{"formula": "La-Pt-Ag compound LaPtAg", "sg": "Pmma, no. 51", "xc": "DFT (r2SCAN)", "electric field gradient V_zz at La [×10²¹ V/m²]": -4.12, "asymmetry parameter η of the La EFG tensor": 0.90, "unsigned quadrupole coupling constant (QCC) of La [MHz]": 20.5, "highest zero-field quadrupole resonance frequency of the La nuclei [MHz]": 4.02, "electric field gradient V_zz at Ag [×10²¹ V/m²]": 10.5, "asymmetry parameter η of the Ag EFG tensor": 0.89}
{"formula": "cesium plutonium fluoride CsPu3F10", "sg": "C2/m, no. 12", "xc": "r2SCAN+U", "mean Bader effective charge Q_B of Cs [e]": 0.93, "mean Bader effective charge Q_B of Pu [e]": 2.36, "mean Bader effective charge Q_B of F [e]": -0.80}
{"formula": "thorium americium oxide Th3Am2O9", "sg": "I-4m2, no. 119", "xc": "DFT (r2SCAN)", "atomic volume [Å3/atom]": 15.4}
{"formula": "sodium zinc rhodium fluoride NaZnRhF6", "sg": "P-31c, no. 163", "xc": "DFT (r2SCAN)", "E_above_hull [meV per atom]": 0.0, "E_coh [eV atom⁻¹]": 3.83, "density ρ [g/cc]": 4.36}
{"formula": "Ni-Pt-Cu compound Ni4Pt4Cu", "sg": "I4/mmm, no. 139", "xc": "DFT (r2SCAN)", "ε″ (interband, 0.5 eV)": 126, "ε″ (interband, 0.75 eV)": 60, "ε″ (interband, 1 eV)": 44, "ε″ (interband, 1.25 eV)": 38, "ε″ (interband, 1.5 eV)": 32, "ε″ (interband, 2 eV)": 21}
{"formula": "Mg-Pd-Ga compound MgPd14Ga", "sg": "P4/mmm, no. 123", "xc": "DFT (r2SCAN)", "average interband contribution to Im(ε) in the 800–2500 nm range": 52}
{"formula": "Y-Ag-Al compound Y2AgAl", "sg": "P4/mmm, no. 123", "xc": "DFT (r2SCAN)", "volume-normalised absorption cross-section of a small spherical particle in water over 400–700 nm [μm²/μm³]": 19, "volume-normalised absorption cross-section of a small spherical particle in water over 700–1350 nm [μm²/μm³]": 5.0}
{"formula": "potassium lead copper bromide KPbCu2Br6", "sg": "P1, no. 1", "xc": "r2SCAN+rVV10", "formation energy from the elements [eV atom⁻¹]": -0.88}